{"compound": "Fe6GaSn", "space_group": "P4/mmm", "system": "+2.25% shear strain between [100] and [001]", "method": "GGA-PBEsol", "nearest-neighbor distance averaged over all atoms [Å]": 2.529, "minimum distance from Sn to its nearest neighbors [Å]": 2.617, "maximum distance from Sn to its first-shell neighbors [Å]": 2.679}
{"compound": "NiCo2Ru3", "space_group": "P4/mmm", "system": "on the lattice of Fe3Co2Ni", "method": "GGA-PBE", "nearest-neighbor distance averaged over all atoms [Å]": 2.464, "d_avg (Ru site to first-shell neighbours) [Å]": 2.544}
{"compound": "CoPd", "space_group": "P-3m1", "system": "-3% biaxial strain in the (0001) plane, other dimensions held", "method": "GGA-PBE", "remark": "not the ground state", "nearest-neighbor distance averaged over all atoms [Å]": 2.502, "minimum distance from Pd to its nearest neighbors [Å]": 2.606, "maximum distance from Pd to its first-shell neighbors [Å]": 2.831}
{"compound": "La4Ni3O8", "space_group": "I4/mmm", "system": "+2% biaxial strain in the (100) plane, other dimensions held", "method": "GGA-PBE", "nearest-neighbor distance averaged over all atoms [Å]": 2.175, "minimum distance from La to its nearest neighbors [Å]": 2.383, "maximum distance from La to its first-shell neighbors [Å]": 2.693}